Calculated properties

crystal, space group, system, functional, remark, result, experiment
tetragonal Co4Sc4Ge7, I4/mmm, -, PBE, -, largest local magnetic moment (spin contribution) 0.000 μB, -
tetragonal CoSbO4, I-4m2, "+1.6% (100) biaxial strain, out-of-plane dimension fixed", PBE, -, average nearest-neighbor distance ⟨d_NN⟩ 1.952 Å; shortest Co–neighbor distance in the first coordination shell 1.906 Å; maximum first-shell bond length around cobalt 2.023 Å, -
monoclinic CuCoTe3, C2/m, +2% isotropic strain within the (001) plane, rev-vdW-DF2, -, calculated energy gap 0.0 eV, -
Ni3SeO6, R3, -, PET-OMat-S (machine-learned potential), without LO-TO splitting, top zone-centre optical mode 627 1/cm, -
ReO3-type tungsten trioxide, -, -, LAK, doubtful: it includes the strain energy of another functional's geometry, ΔE_f -2.4 eV per atom, formation enthalpy = -843 kJ/mol (ReO3 type)
tetragonal Sn2Au, I4/mmm, -, PBEsol, -, DOS within ~0.2 eV of E_F 0.344 states/eV per atom; average Fermi velocity 9.766 10⁵ m/s, -
quartz-type germanium dioxide, -, "+1.5% (11-20) biaxial strain, out-of-plane dimension fixed", PBE, -, average nearest-neighbor distance ⟨d_NN⟩ 1.768 Å; shortest Ge–neighbor distance in the first coordination shell 1.768 Å; maximum first-shell bond length around germanium 1.773 Å, -
trigonal ordered Zn0.5Cd0.5Se, P3m1, -, PBEsol, -, electron effective mass 0.07 m₀, -
Ca3Pb, Pm-3m, +2% biaxial strain in the (110) plane, r2SCAN, -, density 4.086 g cm⁻³; average nearest-neighbor distance ⟨d_NN⟩ 3.551 Å; shortest Ca–neighbor distance in the first coordination shell 3.551 Å; maximum first-shell bond length around calcium 3.640 Å; out-of-plane strain ε_⊥ for the (110) orientation -0.487 %, -
trigonal ReSnS2Se2, P3m1, -2% isotropic strain within the (0001) plane, LDA, -, DOS within ~0.4 eV of E_F 0.507 states/eV per atom, -
monoclinic NiPtTi2Si4, Pm, -, PET-OMat-S (machine-learned potential), -, volume 15 Å3/atom, -
ReSeTe, -, two-dimensional (2D) nanosheet, PBE, -, lowest optical phonon frequency at Γ (imaginary shown as negative) 99.18 1/cm, -